Calculated properties

zincblende ZnS (space group F$\bar{4}$3m, cubic)
functional: PBE0@PBE
calculated E$_g$^dir: 4.069 eV
measured: band gap = 3.6 eV (β, 0 K)